Calculated properties

* Sc5Pb3 (P63/mcm), (10-12) surface: r²SCAN electron work function 3.88 eV
* UNi4Pt (110) surface (No. 216): r²SCAN electron work function 3.82 eV
* LiAg3O4 (11-1) surface (No. 2): r²SCAN electron work function 5.81 eV
* ordered LaTe0.75S0.25 (01-18) surface (No. 166): r²SCAN+rVV10 electron work function 2.73 eV
* Ca2AgGa7 (P-4m2), (110) surface: r²SCAN electron work function 3.92 eV
* CoPtSn4 (101) surface (No. 123), no spin: r²SCAN electron work function 4.38 eV
* YHf3N4 (Cmmm), (021) surface: GGA-PBEsol electron work function 2.05 eV
* Na3HgBi (110) surface (No. 11): r²SCAN+rVV10 electron work function 2.52 eV
* Pr2Pt2In (210) surface (No. 127): GGA-PBEsol electron work function 3.94 eV
* Hf3GeC (130) surface (No. 63): r²SCAN electron work function 4.08 eV
* LaAg2Sb2 (100) surface (No. 129): r²SCAN+rVV10 electron work function 4.27 eV
* Zr5GaSn3 (P63/mcm), (11-20) surface: r²SCAN electron work function 4.03 eV
* Pd2In (013) surface (No. 62): r²SCAN electron work function 4.63 eV
* MgAg2Sn (331) surface (No. 225): r²SCAN electron work function 4.48 eV
* CuGe2As3 (010) surface (No. 9): r²SCAN electron work function 4.77 eV
* TiNiSb (F-43m), (100) surface, no spin: GGA-PBEsol electron work function 4.16 eV